{"formula": "infinite-layer SrCuO2", "sg": "P4/mmm", "case": "Ca substituting for Sr, 1 in 8", "xc": "TM", "DOS within ~0.4 eV of EF [states/eV per atom]": 0.187}
{"formula": "Ni₈Sb", "sg": "No. 139", "xc": "PBEsol", "magnetic moment [μB/atom]": 0.2}
{"formula": "SSeZr", "sg": "No. 10", "case": "2D slab, 4L", "xc": "rVV10", "calculated min. direct gap [eV]": 0.584}
{"formula": "zirconium trisulfide", "sg": "No. 11", "case": "Co-for-S substitution (site 1 of 3), site fraction 1/24", "xc": "r²SCAN+rVV10", "M_tot per cell [μ_B]": 1, "maximum atom-resolved spin moment [μ_B]": 1.319}